Calculated properties

At the HSE06 level, N on the O site in orthorhombic TiCaO3 (crystallographic site 8d, x/a = 0.21, y/b = 0.54, z/c = 0.71) (remark: further charges may be stable; By its imaginary polar vibration the perfect crystal would distort at 0 K, and these numbers are for the undistorted form) shows an E(3+/-) - E_VBM of 2.03 eV and an E_CBM - E(3+/-) of 1.90 eV.

At the r²SCAN level, the aluminum–niobium anti-site defect pair in cubic NbAlBa2O6 (Fm-3m) (charge: 0) shows a formation energy of a close antisite pair of 1.23 eV.